ScTaFe4 (P63mc) was studied in PET-OMat-S (machine-learned potential), where its C44 equals 56.06 GPa.